Calculated properties

| formula | symmetry | case | theory | remark | result |
|---|---|---|---|---|---|
| Cu | Fm-3m | kink in a densely packed, square-faceted step of type A on the (111) facet, from the unreconstructed (15 13 23) vicinal surface, kink spacing 11.4 Å, terrace width 8.3 Å | RPBE on rescaled PBEsol geometries | the same calculation in r2SCAN+rVV10 missed its lab check; not converged with the slab's thickness or the k-mesh | inverse linear density of thermal kinks estimated at 25 °C with no kink–kink interaction 13 nm; inverse linear density of thermal kinks estimated at 200 °C with no kink–kink interaction 2.5 nm |
| monoclinic HfO2 | P21/c | S on O's site next to Y on Hf's site, in its lowest form at each charge | DD-r2SCAN | not checked against measurements | min eig(Pij), elastic dipole tensor, q = +1, EF − E_VBM = 0 (positive for expansion) 15.6 eV; median eigenvalue of Pij for q = +1 and EF = Ev (positive = lattice expansion) 22.0 eV; maximum eigenvalue of the elastic dipole tensor Pij for q = +1 and EF = E_VBM (positive = expansive) 29.2 eV |
| RuF5* → RuF4* + F* step on Al-terminated RuAl(100) at a C2H5 precoverage of 4.7 nm⁻² | - | cell cross-section 1.07 nm^2 | harmonic transition-state theory on optB88-vdW//rev-vdW-DF2 | the same calculation in rev-vdW-DF2 missed its lab check on clean surfaces' barriers; the layer rearranges into a higher form than its reference, and a lower one may exist; it may split as it lands; may be too fast, as any rise to the separated fragments isn't counted | log10 of the forward rate coefficient in s⁻¹ at 200 °C 4.9; log10 of the forward rate coefficient in s⁻¹ at 300 °C 6.4; log10 of the forward rate coefficient in s⁻¹ at 400 °C 7.4 |
| monoclinic ZrO2 | P21/c | Ni on Zr's site, net spin 2 μB at charge -2 and 1 μB at charge -3 | DFT-HSE06 | one vibration describes it poorly; from an extrapolated curve; such values missed their lab check | SHR in charge state -3, from the geometry of charge state -2 72 |
| gaseous CoI | - | name: cobalt monoiodide | G0W0@ωB97X-D3(BJ)//ωB97X-D3(BJ) | not checked against measurements | IE of occupied level 7, numbered from the top with degenerate levels merged 10.4 eV; IE of occupied level 8, numbered from the top with degenerate levels merged 11.1 eV; IE of occupied level 9, numbered from the top with degenerate levels merged 11.4 eV; IE of occupied level 10, numbered from the top with degenerate levels merged 20.0 eV |
| B_Si associated with H near the HfO2/SiO2/Si0.75Ge0.25(001) interface, Si0.75Ge0.25 strained to Si | - | distance into Si0.75Ge0.25 from interface 1: 7.3 Å (upper (001) face of Si0.75Ge0.25, SiO2 overlayer) | DFT-HSE06 | one site in one model; not checked against measurements | energy gain on capture of a free H atom (positive if bound) without change of the charge state -1 0.88 eV; Eb vs. free H atom (EF = EV of Si0.75Ge0.25, positive when bound) 2.05 eV; energy released on binding a free H atom with the Fermi level in the middle of the Si0.75Ge0.25 band gap 1.60 eV; H binding energy Eb (free-atom reference, positive if bound, EF at the Si0.75Ge0.25 CBM) 1.14 eV |
| GaSb | F-43m | Sb primary knock-on atom (PKA), single 15.7 eV recoil event in a 144-atom cell at 0 K, 4-fold Ga coordination, launched ~3° from [110] and 33° from the vector to a bonded neighbour, initial line of flight passing 0.2 Å from the Sb atom 4.3 Å ahead | r2SCAN molecular dynamics | - | PE at 7.47 fs, referenced to the perfect lattice 0.68 eV; PE at 12.12 fs, referenced to the perfect lattice 1.80 eV; PE at 17 fs, referenced to the perfect lattice 3.31 eV; PE at 25.07 fs, referenced to the perfect lattice 4.88 eV; PE at 34.29 fs, referenced to the perfect lattice 4.37 eV; PE at 50.88 fs, referenced to the perfect lattice 5.90 eV |
| zinc-blende GaAs | F-43m | As on Ga's site next to Zn on Ga's site, in its lowest form at each charge | DFT-HSE06 | - | formation enthalpy change ΔHf of the defect (q = -1, EF = E_VBM) at -1.5% hydrostatic volumetric strain 69 meV; formation enthalpy change ΔHf of the defect (q = -1, EF = E_VBM) at +1.5% hydrostatic volumetric strain -69 meV; ΔEf at -2% biaxial strain in the (001) plane, lowest-energy defect orientation, q = -1, EF = E_VBM -8 meV; ΔEf at +2% biaxial strain in the (001) plane, lowest-energy defect orientation, q = -1, EF = E_VBM -268 meV; change in defect formation energy at -1% strain under uniaxial stress along [110] for charge state -1, most favorable orientation, Fermi level at the VBM -58 meV; change in defect formation energy at +1% strain under uniaxial stress along [110] for charge state -1, most favorable orientation, Fermi level at the VBM -86 meV |
| α-Al2O3 | R-3c | nitrogen-zirconium pair (N_O–Zr_Al), charge +1, spin 1/2, about C1 symmetry, nucleus: N with 3 Al at 1.91 to 2.05 Å and 1 Zr at 2.18 Å, part of the defect and with the most spin | PBEsol on HSE06 geometries | - | a_iso(¹⁴N) 17.8 MHz; ¹⁴N dipolar HFCC A_dip (A∥ = A_iso + 2A_dip) 33.6 MHz; ¹⁴N nuclear quadrupole coupling constant 5.25 MHz; spin density integrated over the atom's Voronoi cell 0.727 electrons |
| AsGaIn≡As• defect near the interface of Al2O3 on As-ended In0.5Ga0.5As(001) | - | 1.3 Å into the In0.5Ga0.5As from interface 1, the upper As-terminated (001) face of In0.5Ga0.5As against Al2O3, total charge 0, reaction: As-H + NH3 → As-NH2 + H2 | DFT-HSE06 | one path at one site in one model; may include a change elsewhere in the stack; not checked against measurements | relative energy of the initial configuration (zero: neutral passivated defect alone + gaseous NH3) -0.49 eV; saddle-point energy measured from the neutral passivated site and a gas-phase NH3 molecule at infinite separation 1.69 eV; energy of the final state with respect to the neutral passivated site alone and a free NH3 molecule 0.69 eV |
| 2H-MoSe2 (P63/mmc) with Zr on 4.17% of the Mo sites (6.7×10²⁰ cm⁻³) | - | bulk layered crystal, periodic array of neutral dopants, at the undoped r2SCAN+rVV10 lattice, no spin-orbit coupling | LAK on r2SCAN+rVV10 geometries | the same calculation in HSE06 missed its lab check | calculated Δ(EC − EV) on doping for the host-like band edges -0.078 eV |
| uncovered (110) face of molybdenum | - | C atom (bonded to H and 2 C, and to Mo of the surface; one of 2 alike) of intact adsorbed MgCp2, adsorption density 0.89 nm⁻² | RPBE ΔSCF on r2SCAN+rVV10 geometries | not checked against measurements; partly dissociated, with a bond stretched by over 18% | core-level C 1s binding-energy shift (relative to C bonded to H, 2 C and Mg in gaseous MgCp2, after adding the adsorbate-free surface's work function) -1.37 eV |